DFT results

Calculations on Sr on Ge's site in cristobalite-like GeSe2 in I-42d with r²SCAN+rVV10 yield a unpaired electrons (charge +2) of 0.0, a unpaired electrons (charge +1) of 1, a unpaired electrons (charge 0) of 0.0, a unpaired electrons (charge -2) of 0.0 and a local moment on the Sr atom (charge +1, in its PAW sphere) of 0.01 μB.
With PBEsol, we obtain for the band of the Si-O stretch of OH bonded to Si (mixed with the motion of the slab's own bonds; one mode per cell) at the reacting site after the step O-MoCl3(OH)* + H2O → O-MoCl2(OH)2* + HCl (earlier: MoCl5 binds at O-H and loses Cl as HCl, then H2O replaces the grafted group's Cl with OH, releasing HCl) on α-cristobalite SiO$_{2}$(101) with a single-silanol density of 4.9 nm⁻² (1.6 nm² cell) (remark: such values missed their lab check in r2SCAN+rVV10; the product may have lower forms) a harmonic wavenumber of 920 cm-1.
Calculations on BAs:Cd (F-43m, [Cd] = 1.1×10²¹ cm⁻³, 3.12% of the B sublattice) (periodic array of neutral dopants, at the undoped r2SCAN lattice, no spin-orbit coupling) with TASK on r²SCAN geometries (remark: not checked against measurements) yield a Fermi level below the valence band edge (undoped host with as many holes in rigid bands) of 0.440 eV and a density of states at the Fermi level (undoped host with as many holes in rigid bands) of 4.2e+21 per eV per cm³.
Calculations on the gas-phase oxygen transfer Ir(acac)(cod) + N2O → IrO(acac)(cod) + N2 (acac: acetylacetonate, cod: 1,5-cyclooctadiene) with ωB97X-D3(BJ) yield a Hirshfeld charge on the Ir in the first reactant of 0.20 e, a N-O distance (reacting bond in the second reactant) of 1.18 Å, a N-O Mayer bond order (reacting bond in the second reactant) of 1.74 and a Hirshfeld charge on the N at the reaction site in the second reactant of 0.22 e.
With ωB97M-V/SMD//B3LYP-D4 with no outer waters, we obtain for [Ge(C$_{6}$H$_{5}$O)(OH)$_{5}$]²⁻(aq) (octahedral, singlet, ligand bound by 1 phenolic O; ligand, in any protonation state: phenolate) a Wiberg bond order from Ge to the ligand's phenolic O of 0.44, a lowest Wiberg bond order from Ge to hydroxide of 0.55 and a highest Wiberg bond order from Ge to hydroxide of 0.57.
With r²SCAN+rVV10, we obtain for the etch step (*Ge)(*GeH)2GeF + HF(g) → (*GeH)2GeF2 + *GeH (HF breaking the Ge-Ge back bond) on Ge(110):H (1 H per top Ge) (1.36 nm² cell) a length of the new Ge-F bond in the product of 1.76 Å and a length of the new Ge-H bond in the product of 1.54 Å.
Calculations on Br⁻ coordination to aqueous [RuBr(H$_{2}$O)$_{5}$]²⁺ forming [RuBr$_{2}$(H$_{2}$O)$_{4}$]⁺ and releasing H$_{2}$O with ωB97M-V/C-PCM//B3LYP-D4 with no outer waters (remark: the same calculation in ωB97M-V/SMD missed its lab check) yield a log10 of the binding constant at 25 °C of 12.2.
Calculations on the point defect $\mathrm{Be_{Hf}}$ in HfZrO$_{4}$ in Cmmm, No. 65 (with the pure elements as reservoirs) with r²SCAN with HSE06 band edges (remark: not checked against measurements) yield a formation energy with Fermi level in mid gap of 6.01 eV and a most stable charge with Fermi level in mid gap of -2 e.
Calculations on zinc-blende SiC (3C, F-43m) with 3.12% Cd substitution on the C sublattice (1.5×10²¹ dopants/cm³) (periodic array of neutral dopants, at the undoped r2SCAN lattice, no spin-orbit coupling) with r2SCAN (remark: not checked against measurements; its carriers are neither clearly free nor bound) yield a computed mean energy of the majority-spin Cd p level in the gap (above the valence band edge) of 1.81 eV, a computed bottom of the majority-spin Cd p level in the gap (above the valence band edge) of 1.42 eV, a computed top of the majority-spin Cd p level in the gap (above the valence band edge) of 2.13 eV, a filling of the majority-spin Cd p level in the gap of 100 % and a share on Cd of the majority-spin Cd p level in the gap of 28 %.
Calculations on Te on C's site in 4H-SiC in P63mc (4H polytype, quasi-cubic (k) C site, neutral) with r²SCAN + T-matrix (remark: not checked against measurements) yield a lowest resonant phonon-scattering frequency (sharp or broad, from the scattering phase shifts) of 4.0 THz.
Calculations on Zn on Zr's site in monoclinic ZrO2 in P21/c (charge -1, spin 1/2, about C1 symmetry, nucleus: Zn with 3 O at 2.00 to 2.05 Å, part of the defect, 2.6 Å from the atom with the most spin) with HSE06 (remark: this charge is never the stable one; the isotropic part lacks core polarization) yield a principal ⁶⁷Zn hyperfine value (smallest in size) of -10.5 MHz, a principal ⁶⁷Zn hyperfine value (middle in size) of -12.7 MHz and a principal ⁶⁷Zn hyperfine value (largest in size) of -14.2 MHz.
With r²SCAN+rVV10//rev-vdW-DF2, we obtain for SiH$_{2}$Cl$_{2}$(ads) → SiHCl$_{2}$(ads) + H(ads) on Mo$_{3}$Si(110) (Si termination, Cl precoverage 8.9 nm⁻²) (1.35 nm² cell) (remark: the same calculation in rev-vdW-DF2 missed its lab check on clean surfaces' barriers; the barrier may be too low, as DFT didn't follow the whole path; it binds differently on the clean surface) an energy of the transition state less that on the clean surface, both relative to the gas of 3.12 eV.
With HSE06, we obtain for the point defect $\mathrm{Co_{i}}$ in cubic Y$_{2}$O$_{3}$ a distance from the Co atom to its nearest neighbour, O (charge -2) of 1.84 Å.
Calculations on the homogeneous gas reaction in which Mo(CO)₅ oxidatively adds H₂S to afford MoH(SH)(CO)₅ with transition-state theory with Eckart tunneling on ωB97M-V//ωB97X-D3(BJ) (remark: this method missed its lab check on rates; overstated, as the saddle lies below the reactants; may be far slower at low pressure) yield a log10 of the rate constant in cm³ molecule⁻¹ s⁻¹ (100 °C, high-pressure limit) of -13.0, a log10 of the rate constant in cm³ molecule⁻¹ s⁻¹ (200 °C, high-pressure limit) of -12.9, a log10 of the rate constant in cm³ molecule⁻¹ s⁻¹ (300 °C, high-pressure limit) of -12.9 and a log10 of the rate constant in cm³ molecule⁻¹ s⁻¹ (400 °C, high-pressure limit) of -12.8.
Calculations on the decomposition of chemisorbed or physisorbed HfH(NH$_{2}$)Cl$_{2}$ to surface-bound HfH(NH$_{2}$)Cl and Cl on Hf/N-terminated HfN(100) with RPBE//rev-vdW-DF2 (remark: this method puts whole depositions too far uphill) yield a reaction energy (each species adsorbed separately) of 0.53 eV.
Calculations on an isolated Ag adatom on Au(111) under 1.5% biaxial tensile strain with transition-state theory on r²SCAN+rVV10 (remark: not checked against measurements) yield a rate per path of hopping in the easiest direction (25 °C) of 4.7e+10 s⁻¹.
With r2SCAN, we obtain for an As dangling bond (backed by one As, one Ga and one In) near the interface of Al2O3 on As-terminated In0.5Ga0.5As(001) (1.4 Å into the In0.5Ga0.5As from interface 2, the lower As-terminated (001) face of In0.5Ga0.5As against Al2O3, total charge 0, reaction: among the atoms of As-H + HCl, a step that breaks As-H, As-H and Ga-As and forms As-As and H-H) (remark: one path at one site in one model; not checked against measurements) a reaction energy (final less initial state) of 0.99 eV.
Calculations on the RC for the gas-phase protolysis VOCl$_{3}$ + HN(CH$_{3}$)$_{2}$ → VO(N(CH$_{3}$)$_{2}$)Cl$_{2}$ + HCl (singlet) with ωB97M-V//ωB97X-D3(BJ) (remark: not checked against measurements) yield an enthalpy at 298 K relative to the separated reactants of -79.3 kJ/mol.
Calculations on CH3 adsorbed on Al-terminated RuAl(100) precovered with 22.3 Ru per nm² (1.07 nm² cell) with rev-vdW-DF2 (remark: the surface itself rearranges; the layer rearranges into a lower form than its reference; the layer is metastable) yield a shortest bond from adsorbate C to surface Ru of 2.10 Å, a shortest bond from adsorbate H to surface Ru of 1.94 Å and a longest C-H bond length within the adsorbate of 1.17 Å.
With r²SCAN-D4//ωB97X-D3(BJ), we obtain for the reactant complex of the gas-phase ligand exchange Cu(acac)2 + SiH2I2 → Cu(acac)I + SiH2IOC(CH3)(CHC(CH3)(O)) (doublet; acac: acetylacetonate) (remark: not checked against measurements) an enthalpy at 298 K relative to the separated reactants of -24.0 kJ/mol.
Calculations on the dissociation of adsorbed H$_{2}$O into adsorbed OH and H on CO-precovered Mo(321) (9.0 CO per nm²) (1.11 nm² cell) with harmonic transition-state theory on rev-vdW-DF2 (remark: this method missed its lab check on clean surfaces' barriers; the layer rearranges into a higher form than its reference, and a lower one may exist; the layer has a lower arrangement that the search missed; the search may have missed a lower arrangement of the layer) yield a log10 of the forward rate constant in s⁻¹ (200 °C) of 4.0, a log10 of the forward rate constant in s⁻¹ (300 °C) of 5.6 and a log10 of the forward rate constant in s⁻¹ (400 °C) of 6.8.
With PBE0-D3(BJ)/SMD//B3LYP-D4, we obtain for the SnF$_{3}$-NHSn(OH)$_{3}$ + HCl reaction in water (Sn–N cleavage, cluster model of an oxidized Sn nitride surface) (3 further explicit waters, etchant at 1 mol/L, its parts already together, a path on which the metal first binds the new group) (remark: this method missed its lab check; no saddle was found, so a constrained structure stands in for it; includes the metal's uptake of water; the metal may hold too few waters; forms with a further bridge, which can be much lower, were left out) a Gibbs energy of the second transition state relative to the separated reactants (Sn-N breaks, 25 °C) of -103.5 kJ/mol.
With r2SCAN, we obtain for a freestanding 0.42-nm-diameter nanowire oriented along the [100] direction of Nb$_{3}$Al in Pm-3n, No. 223 (4 atoms per repeat, as AlNb3, 300 K, current along the wire) (remark: not checked against measurements; gapped, so only thermal carriers conduct and the value is very unsure; another spin state competes) a ballistic conductance of 0.0008 G₀, a ballistic conductance per cross-sectional area of 0.0005 ×10¹⁵ S/m², a ratio to the bulk's ballistic conductance per area of 0.0005 and a ratio to the bulk's conductivity (at the same constant relaxation time) of 0.0003.
Calculations on the dissociation of adsorbed CH$_{2}$CH(CH$_{2}$)NC(CH$_{2}$)NC(CH$_{2}$)CH$_{2}$ into adsorbed CH$_{2}$C(CH$_{2}$)NC(CH$_{2}$)N and CH$_{2}$CHCH$_{2}$ on Ni/Si-terminated NiSi(010) (lattice parameters b < a < c) with optB88-vdW//rev-vdW-DF2 (remark: not checked against measurements; the surface itself rearranges) yield a reaction energy (each species adsorbed separately) of 0.09 eV.